DFT-LDA gives a Ga-for-Sn substitution (Ga(Sn)) in trigonal InSbSn (space group P3m1) (Ga doping level: 25%) a density of states within about 0.4 eV of the Fermi level of 0.407 states/eV per atom.
DFT (PBEsol) predicts that orthorhombic HfMo3 (space group Immm) has a density of states within about 0.4 eV of the Fermi level of 0.666 states/eV per atom, a shear modulus (Hill average) of 88.72 GPa, a Young's modulus (Hill average) of 234.9 GPa, a Poisson's ratio (Hill average) of 0.324, a longitudinal speed of sound in a polycrystal of 5.369 km/s and a transverse speed of sound in a polycrystal of 2.739 km/s.